Q: What does ωB97M(2) with measured sublimation enthalpies give for the reaction Ni(tmeda)Cl2(g) + 1/3 (CH3)2NNH2(g) → Ni(s) + tmeda(g) + 2/3 HCN(g) + 2 HCl(g) (tmeda: tetramethylethylenediamine) (remark: the same calculation in ωB97M-V missed its lab check)?
A: The reaction enthalpy at 298 K is 2.12 eV.

Task: estimate the harmonic transition-state theory on optB88-vdW//rev-vdW-DF2 result for the reaction Si3H8* → SiH3SiH2SiH2* + H* on Ru/Si-terminated CsCl-type RuSi(110) precovered with 7.2 Cl per nm² (0.97 nm² cell) (remark: the same calculation in rev-vdW-DF2 missed its lab check on clean surfaces' barriers; the surface itself rearranges; the layer rearranges into a higher form than its reference, and a lower one may exist; the barrier may be too high, as the path starts above the reactants' lowest state; the saddle has no imaginary mode on a rigid slab; the saddle is mainly another motion than the bond's breaking).
Answer: log10 k_b (s⁻¹ per site, unit coverages) at 300 °C 12.9

Task: estimate the HSE06 result for Co on Al's site in alpha-Al2O3 (space group R-3c) (charge +1, spin 1/2, about C3 symmetry, nucleus: O with 4 Al at 1.84 to 1.98 Å, 3.52 Å from the atom with the most spin, mean of 3 alike).
Answer: Fermi contact hyperfine coupling a_iso of ¹⁷O -0.59 MHz, uniaxial hyperfine constant b of the oxygen-17 nucleus (A∥ = a + 2b) -0.45 MHz, electric quadrupole interaction constant eQV_zz/h of O-17 2.38 MHz, asymmetry parameter η 0.52, Voronoi spin population of the atom 0.001 electrons and p-orbital spin population in the atom's PAW sphere 0.001 electrons

Task: estimate the rev-vdW-DF2 result for the reaction Al(acac)I2* → Al(acac)I* + I* on Al-terminated NiAl(100) (acac: acetylacetonate) (remark: this method missed its lab check; the barrier may be too low, as DFT didn't follow the whole path).
Answer: E_a from the adsorbed reactant 0.31 eV and apparent activation barrier, referenced to the gas-phase reactant -3.43 eV

Q: What does HSE06 on r²SCAN geometries give for cubic BN (F-43m) with C on 3.12% of the N sites (2.7×10²¹ cm⁻³) (periodic array of neutral dopants, at the undoped r2SCAN lattice, site symmetry -43m, no spin-orbit coupling) (remark: not checked against measurements; another form is close in energy, and other methods may prefer it; the mass is rough, as the band is strongly mixed)?
A: The v_doped/v_undoped (band velocity at the Fermi surface, supercell folding corrected) is 0.94.

Q: What does collision-limit rate theory on PBE0-D3(BJ)//ωB97X-D3(BJ) give for the protolytic elimination of HI from TiHI3 + H2 to form TiH2I2 in the gas phase (remark: the same calculation in ωB97M-V missed its lab check on rates; no saddle was found, and the real rate may be far lower; the pair may lose H2 instead)?
A: The upper-bound log₁₀[k_∞(100 °C)/(cm³ molec⁻¹ s⁻¹)] is -33.0, the upper-bound log₁₀[k_∞(200 °C)/(cm³ molec⁻¹ s⁻¹)] is -27.5, the upper-bound log₁₀[k_∞(300 °C)/(cm³ molec⁻¹ s⁻¹)] is -24.0 and the upper-bound log₁₀[k_∞(400 °C)/(cm³ molec⁻¹ s⁻¹)] is -21.5.

Task: estimate the r²SCAN+rVV10 result for the reaction Zr(acac)3* + F* + Sn(acac)2(g) → Zr(acac)4* + SnF(acac)(g) at a top Zr atom (originally bonded to 6 F; already out on the surface, 6.4 Å from its lattice site) on F-covered monoclinic ZrO2(-111), 18.0 F atoms/nm² (rebuilt surface geometry, in-plane cell area 1.33 nm²) (remark: not checked against measurements; a state may be metastable; crowded by its periodic images; the surface has many rebuilt forms, and lower ones may exist; the surface is metastable, as it has a lower form).
Answer: reaction energy of the ligand's uptake 0.43 eV

Task: estimate the HSE06 ΔSCF on r²SCAN+rVV10 geometries result for a Cl atom (in BClHO; bonded to B; accepting an H bond from O) of the adsorbed product of the step O-BCl2* + H2O → O-BCl(OH)* + HCl (earlier: BCl3 binds at O-H and loses Cl as HCl) on amorphous InGaZnO4 with a surface OH density of 6.9 nm⁻² (surface concentration Γ = 0.86 nm⁻²) (remark: its lab check passed, but had no case like this; one small patch, and a learned potential made the glass; the surface is metastable, as it has a lower form; the product may have lower forms).
Answer: Cl 2p3/2 core-level binding energy (CLBE, from the surface's pre-adsorption vacuum level, aligned to one measured peak) 204.35 eV